RPBE//rev-vdW-DF2 predicts that the splitting of surface-bound RhCl into adsorbed rhodium and chlorine atoms on Rh(100) (remark: this method puts whole depositions too far uphill) has a ΔrE for separately adsorbed species of 0.12 eV. optB88-vdW//rev-vdW-DF2 predicts that the reaction CHC(O)CC(O)O* + O* → CC(O)CC(O)O* + OH* on Ir(100) (remark: not checked against measurements) has a ΔrE for separately adsorbed species of 0.25 eV.